SnP (P-3m1): calculated and measured properties

Lattice constant c
- expt.: 6.04 Å (hexagonal)
- calculated, DFT-PBEsol: 6.775 Å
- calculated, rev-vdW-DF2: 7.28 Å
- calculated, DFT-PBE: 6.958 Å

Lattice constant a
- expt.: 4.392 Å (hexagonal)
- calculated, DFT-PBEsol: 4.1 Å
- calculated, DFT-PBE: 4.164 Å
- calculated, rev-vdW-DF2: 4.004 Å